Calculated properties

hafnium tin carbide MAX phase
functional: r²SCANh
elastic modulus C33: 260 GPa
elastic modulus C44: 104 GPa
elastic modulus C66: 91.5 GPa